Computed values

| compound | space group | system | functional | remark | result |
|---|---|---|---|---|---|
| HfPdSb | P-62m | +0.5% biaxial strain in the (0001) plane | PBEsol+DMFT | - | max. long-lived d moment (PM state) 0.023 μB; largest instantaneous d-shell magnetic moment 0.707 μB; quasiparticle mass enhancement 1.006 |
| Mn2Co3Al | Cmmm | - | PBEsol+DMFT | - | max. long-lived d moment (PM state) 3.148 μB; largest instantaneous d-shell magnetic moment 3.394 μB |
| SrCrO2 | P4/mmm | +2% biaxial strain in the (100) plane | PBEsol+DMFT | - | max. long-lived d moment (PM state) 3.827 μB; largest instantaneous d-shell magnetic moment 3.900 μB |
| WNb2S4Se2 | P-6m2 | - | PBEsol+DMFT | - | max. long-lived d moment (PM state) 0.248 μB; largest instantaneous d-shell magnetic moment 1.690 μB; quasiparticle mass enhancement 1.147 |
| V3Ru2Fe | P4/mmm | at 12 GPa | PBEsol+DMFT | - | max. long-lived d moment (PM state) 0.832 μB; largest instantaneous d-shell magnetic moment 1.857 μB; quasiparticle mass enhancement 1.577 |
| MnAl12 | Im-3 | -0.75% [111] uniaxial strain | PBEsol+DMFT | - | max. long-lived d moment (PM state) 0.213 μB; largest instantaneous d-shell magnetic moment 1.944 μB; quasiparticle mass enhancement 1.085 |
| Zr3TiO8 | I-42m | - | PBEsol+DMFT | - | max. long-lived d moment (PM state) 0.000 μB; largest instantaneous d-shell magnetic moment 1.185 μB |
| zinc-blende manganese(II) telluride | - | under biaxial strain of +1.5% in the (111) plane, other dimensions fixed | PBEsol+DMFT | - | max. long-lived d moment (PM state) 4.295 μB; largest instantaneous d-shell magnetic moment 4.349 μB |
| Z phase (NbCrN) | - | - | PBEsol+DMFT | - | max. long-lived d moment (PM state) 0.148 μB; largest instantaneous d-shell magnetic moment 1.913 μB; quasiparticle mass enhancement 1.219 |
| CdMnAu2 | Fm-3m | - | PBEsol+DMFT | - | max. long-lived d moment (PM state) 3.756 μB; largest instantaneous d-shell magnetic moment 3.842 μB |
| MnCoPtAl | F-43m | -1% biaxial strain in the (110) plane | PBEsol+DMFT | - | max. long-lived d moment (PM state) 3.614 μB; largest instantaneous d-shell magnetic moment 3.758 μB |
| Ca2Ru2Zn | Immm | - | PBEsol+DMFT | - | max. long-lived d moment (PM state) 0.087 μB; largest instantaneous d-shell magnetic moment 1.365 μB; quasiparticle mass enhancement 1.147 |
| isoferroplatinum (FePt3) | - | (001) plane strained biaxially by +1.6% | PBEsol+DMFT | not the ground state | max. long-lived d moment (PM state) 2.885 μB; largest instantaneous d-shell magnetic moment 3.029 μB |
| Co2Ag2Cu | R3m | - | PBEsol+DMFT | - | max. long-lived d moment (PM state) 1.409 μB; largest instantaneous d-shell magnetic moment 1.786 μB; quasiparticle mass enhancement 4.517 |
| NaFeSb2O6 | R3 | - | PBEsol+DMFT | not the ground state | max. long-lived d moment (PM state) 4.708 μB; largest instantaneous d-shell magnetic moment 4.735 μB |
| L12 TiPt3 | Pm-3m | - | PBEsol+DMFT | - | max. long-lived d moment (PM state) 0.115 μB; largest instantaneous d-shell magnetic moment 1.554 μB; quasiparticle mass enhancement 1.076 |